First-principles data

We ran DFT-r2SCAN on SrZnB₂O₅ (C2) and found that its elastic stiffness constant C46 is 6.5 GPa.